The (100) surface of TiSiGe (space group Fdd2) (3.7 Å film) was studied in PBEsol, where its ⟨dNN⟩ equals 2.486 Å, its z_max − z_min of the slab's atomic positions equals 2.785 Å and its minimum distance between any two atoms equals 2.457 Å. Within PBEsol, the (010) surface of Ta2NbP3 (space group Amm2) (6.6 Å film) (remark: doubtful: the cells may differ in a second way, such as a distortion that only some of them made, so their differences needn't come from the stated change) is found to have a ⟨dNN⟩ of 2.498 Å, a z_max − z_min of the slab's atomic positions of 6.104 Å and a minimum distance between any two atoms of 2.460 Å. The (001) surface of zirconium disulfide (space group P2_1/c) (9.3 Å film) was studied in PBEsol, where its ⟨dNN⟩ equals 2.449 Å, its z_max − z_min of the slab's atomic positions equals 8.711 Å and its minimum distance between any two atoms equals 2.354 Å. A freestanding sheet of Sn2ZnO3 (space group P2_1/m) (1 layer) was studied in PBE+D3(BJ), where its ⟨dNN⟩ equals 2.107 Å, its thickness between the outermost atoms equals 3.028 Å, its lattice parameter a equals 3.796 Å and its unit-cell parameter b equals 11.54 Å. Within PBEsol, the (010) surface of lithium tantalate (space group Cmcm) (7.5 Å film) is found to have a ⟨dNN⟩ of 1.857 Å, a z_max − z_min of the slab's atomic positions of 6.036 Å and a minimum distance between any two atoms of 1.778 Å. A (0001) slab of indium (about 8 Å thick, with Ag for the outermost In) was studied in PBEsol, where its ⟨dNN⟩ equals 2.838 Å, its thickness between the outermost atoms equals 4.204 Å and its minimum distance d_min from a substitution site to any atom in the rest of the slab equals 2.838 Å. The (100) surface of t-zirconia (9.0 Å film) was studied in r2SCAN, where its ⟨dNN⟩ equals 2.061 Å, its z_max − z_min of the slab's atomic positions equals 7.331 Å and its minimum distance between any two atoms equals 2.018 Å. The (110) surface of Mn2CoNi (space group P4/mmm) (8.1 Å film) was studied in PBEsol, where its ⟨dNN⟩ equals 2.388 Å, its z_max − z_min of the slab's atomic positions equals 6.110 Å and its minimum distance between any two atoms equals 2.311 Å. Within PBEsol, the (101) surface of thallium gallium telluride (space group I4/mcm) (7.9 Å film) is found to have a ⟨dNN⟩ of 2.740 Å, a z_max − z_min of the slab's atomic positions of 6.284 Å and a minimum distance between any two atoms of 2.474 Å. The (10-10) surface of beta-tin nitride (7.6 Å film) was studied in PBEsol, where its ⟨dNN⟩ equals 2.014 Å, its z_max − z_min of the slab's atomic positions equals 7.855 Å and its minimum distance between any two atoms equals 1.967 Å. Within PBEsol, the (100) surface of In2AlSb3 (space group I-4m2) (4.5 Å film) is found to have a ⟨dNN⟩ of 2.709 Å, a z_max − z_min of the slab's atomic positions of 3.532 Å and a minimum distance between any two atoms of 2.618 Å. A freestanding sheet of rucklidgeite (PbBi2Te4) (2 layers) was studied in rev-vdW-DF2, where its ⟨dNN⟩ equals 3.146 Å, its thickness between the outermost atoms equals 25.48 Å and its average layer spacing d_avg equals 14.11 Å. The (100) surface of IrNiSi2 (space group Pmn2_1) (12.2 Å film) was studied in PBE, where its ⟨dNN⟩ equals 2.332 Å, its z_max − z_min of the slab's atomic positions equals 10.27 Å and its minimum distance between any two atoms equals 2.257 Å. Within r2SCAN, the (001) surface of CoTa2O6 (space group P42/mnm) (4.5 Å film) is found to have a ⟨dNN⟩ of 1.868 Å, a z_max − z_min of the slab's atomic positions of 4.256 Å and a minimum distance between any two atoms of 1.806 Å. The (001) surface of fcc copper (9.1 Å film) was studied in PBE, where its ⟨dNN⟩ equals 2.538 Å, its z_max − z_min of the slab's atomic positions equals 7.183 Å and its minimum distance between any two atoms equals 2.530 Å. A (100) slab of iridium oxide (about 9 Å thick, with Se for the outermost O) was studied in PBE, where its ⟨dNN⟩ equals 2.033 Å, its thickness between the outermost atoms equals 9.961 Å and its minimum distance d_min from a substitution site to any atom in the rest of the slab equals 2.311 Å. Within rev-vdW-DF2, a freestanding sheet of boron phosphide (space group P-6m2) (2 layers) is found to have a ⟨dNN⟩ of 1.854 Å, a thickness between the outermost atoms of 3.656 Å and an average layer spacing d_avg of 3.643 Å. The (001) surface of rhenium ditelluride (space group Pa-3) (13.1 Å film) was studied in PBEsol, where its ⟨dNN⟩ equals 2.638 Å, its z_max − z_min of the slab's atomic positions equals 11.30 Å and its minimum distance between any two atoms equals 2.613 Å. The (11-20) surface of In2CTe (space group R3m) (3.9 Å film) was studied in PBEsol, where its ⟨dNN⟩ equals 2.285 Å, its z_max − z_min of the slab's atomic positions equals 2.658 Å and its minimum distance between any two atoms equals 2.103 Å. Within PBEsol, the (110) surface of L10 CoNi (space group P4/mmm) (8.6 Å film) is found to have a ⟨dNN⟩ of 2.391 Å, a z_max − z_min of the slab's atomic positions of 6.797 Å and a minimum distance between any two atoms of 2.374 Å. The (10-10) surface of Zn3SSe2 (space group P6_3mc) (10.3 Å film) was studied in PBE, where its ⟨dNN⟩ equals 2.376 Å, its z_max − z_min of the slab's atomic positions equals 8.594 Å and its minimum distance between any two atoms equals 2.225 Å. The (100) surface of GaSbP2 (space group Ima2) (9.6 Å film) was studied in PBEsol, where its ⟨dNN⟩ equals 2.395 Å, its z_max − z_min of the slab's atomic positions equals 8.145 Å and its minimum distance between any two atoms equals 2.315 Å. The (11-20) surface of GaAlPSb (space group P3m1) (6.1 Å film) was studied in PBEsol, where its ⟨dNN⟩ equals 2.421 Å, its z_max − z_min of the slab's atomic positions equals 4.896 Å and its minimum distance between any two atoms equals 2.322 Å. Within PBEsol, the (010) surface of MgScGe2 (space group Amm2) (4.0 Å film) is found to have a ⟨dNN⟩ of 2.631 Å, a z_max − z_min of the slab's atomic positions of 2.505 Å and a minimum distance between any two atoms of 2.500 Å.